DFT results

| formula | symmetry | system | functional | remark | result |
|---|---|---|---|---|---|
| Sn3MgO4 | #99 | - | PBE+D3(BJ) | doubtful | hole mass (harmonic mean over directions) 0.522 m_e |
| NaBiTi2O6 | P4mm | +1% biaxial strain in the (001) plane | r²SCAN | - | hole mass (harmonic mean over directions) 1.558 m_e |
| SrCaHf2O6 | #65 | - | r²SCAN | doubtful | hole mass (harmonic mean over directions) 1.306 m_e |
| SnS2 | - | atomically thin sheet | WC | - | hole mass (harmonic mean over directions) 0.447 m_e |
| Ge4SSe2Te | Pm | +4.5% uniaxial strain along [001] | LDA | doubtful | hole mass (harmonic mean over directions) 0.651 m_e |
| SrHfO3 | #194 | keeping the SrTiO3 lattice | PBEsol | doubtful | hole mass (harmonic mean over directions) 1.062 m_e |
| YNbO4 | #115 | at a pressure of 12 GPa | LDA | doubtful | hole mass (harmonic mean over directions) 1.219 m_e |
| Ba3Pb2O7 | Fmmm | on the lattice of Ba3Ti2O7 | r²SCAN | - | hole mass (harmonic mean over directions) 0.552 m_e |
| ScCl3 | R-3 | +3% biaxial strain in the (0001) plane | r2SCAN+rVV10 | - | hole mass (harmonic mean over directions) 1.341 m_e; energy relative to the unstrained cell 8.614 meV/atom; mean in-plane stress, positive in tension 1.723 GPa |
| Ga2AlP2As | #119 | - | r²SCAN | - | hole mass (harmonic mean over directions) 0.241 m_e |
| Ga3AlN4 | #6 | at a pressure of 20 GPa | GLLB-SC | - | hole mass (harmonic mean over directions) 0.553 m_e |
| Ba2LaTaO6 | #148 | -2.25% [0001] uniaxial strain | PBE | doubtful | hole mass (harmonic mean over directions) 2.574 m_e |
| NbOBrI | - | sheet, +1.5% biaxial strain in its plane | PBE | - | hole mass (harmonic mean over directions) 2.670 m_e; energy relative to the unstrained cell 3.292 meV/atom; mean in-plane stress, positive in tension 0.945 N/m |
| BaO6BrCl | Cc | +0.8% biaxial strain in the (010) plane | PBEsol | doubtful | hole mass (harmonic mean over directions) 6.051 m_e |
| CuZn2ScS4 | #121 | - | PW91 | - | hole mass (harmonic mean over directions) 1.104 m_e |
| Ti5SiN8 | I-4 | -1% uniaxial strain along [100] | PBE | doubtful | hole mass (harmonic mean over directions) 1.465 m_e |
| SnSi5C6 | #6 | biaxially strained by +1.5% in the (001) plane, cell otherwise fixed | PBEsol | - | hole mass (harmonic mean over directions) 0.533 m_e |
| Al3P2As | #119 | - | PBE | - | hole mass (harmonic mean over directions) 0.307 m_e; shear modulus (Hill average) 44.58 GPa; Young's modulus (Hill average) 112.2 GPa; elastic constant C11 145.7 GPa; elastic constant C12 30.06 GPa |
| Bi2WO6 | #64 | - | rev-vdW-DF2 | doubtful | hole mass (harmonic mean over directions) 1.918 m_e |
| AlBN2 | #160 | biaxially strained by +2% in the (0001) plane, cell otherwise fixed | r²SCAN | doubtful | hole mass (harmonic mean over directions) 0.620 m_e |
| KSrCO3F | #187 | - | GLLB-SC | doubtful | hole mass (harmonic mean over directions) 2.348 m_e |
| TiGeSiO6 | #3 | -2.4% [001] uniaxial strain | r²SCAN | - | hole mass (harmonic mean over directions) 2.405 m_e; energy relative to the unstrained cell 2.362 meV/atom; uniaxial stress, positive in tension -1.802 GPa |
| cristobalite-like GeSe2 | #122 | -0.8% [100] uniaxial strain | PBEsol | - | hole mass (harmonic mean over directions) 0.372 m_e; energy relative to the unstrained cell 0.113 meV/atom; uniaxial stress, positive in tension -0.116 GPa |
| Li2SrTa2O7 | I4/mmm | on the lattice of Li2CaTa2O7 | PBEsol | - | hole mass (harmonic mean over directions) 1.482 m_e |
| Sn4Se5S3 | #8 | -1% [100] uniaxial strain | PBE | doubtful | hole mass (harmonic mean over directions) 0.740 m_e |
| perovskite MgGeO3 | #62 | uniaxially strained by +3% along [001], zero transverse strain | mBJ | - | hole mass (harmonic mean over directions) 1.880 m_e |
| Ba2AlTaO6 | P4/mmm | on the lattice of Sr2AlTaO6 | PBEsol | doubtful | hole mass (harmonic mean over directions) 1.325 m_e |
| PbZrO3 | #62 | +3% [010] uniaxial strain | PBE | doubtful | hole mass (harmonic mean over directions) 0.894 m_e |
| Cd3Mg3S5Se | P3m1 | - | r²SCAN | - | hole mass (harmonic mean over directions) 0.573 m_e |
| HfZr3O8 | #38 | +1.8% shear, axes [001] and [010] | PBEsol | doubtful | hole mass (harmonic mean over directions) 1.716 m_e |
| Sn3PtSe8 | C2/m | +1% biaxial strain in the (001) plane, other dimensions held | rev-vdW-DF2 | - | hole mass (harmonic mean over directions) 0.242 m_e; energy relative to the unstrained cell 1.293 meV/atom; mean in-plane stress, positive in tension 0.845 GPa |
| CdZnW2O8 | P2 | +1.5% biaxial strain in the (100) plane | PBEsol | doubtful | hole mass (harmonic mean over directions) 1.105 m_e |